[GFN1-xTB (tight binding)] Sn3GeSi2 (P3m1), +1% (10-10) biaxial strain, out-of-plane dimension fixed: strain energy Es = 2.560 meV/atom, mean in-plane normal stress in the tension-positive convention = 1.451 GPa
[PET-OMat-S (machine-learned potential)] Ru2Co2Cu3Al7 (P4mm), +1.6% (001) biaxial strain: volume per atom = 13.1 Å^3/atom
[MACE-MPA-0 (machine-learned potential)] AlCu2InO4 (C2/m): lowest optical-branch frequency at the BZ center (negative for an imaginary mode) = 81.26 1/cm
[GGA-PBEsol] Ga2NP (P3m1), +2.4% uniaxial strain parallel to [0001]: lowest optical-branch frequency at the BZ center (negative for an imaginary mode) = 93.42 1/cm
[r²SCAN] ScTaO4 (Pnc2), +0.8% uniaxial strain parallel to [001]: strain energy Es = 0.420 meV/atom, uniaxial normal stress (compression negative) = 1.443 GPa
[LDA] PbZnSSe (P3m1): average electron effective mass = 0.35 m_e
[r²SCAN] Ga2AlAs3 (Imm2), +1.5% (001) biaxial strain: unit-cell edge length a = 4.074 Å, b = 12.21 Å, lattice parameter c = 5.589 Å, D_calc = 4.672 g/cm³, average nearest-neighbor distance = 2.467 Å, min. Al–1NN distance = 2.466 Å
[GGA-PBEsol] Sr2PbTiO6 (I4/m): average electron effective mass = 0.39 m_e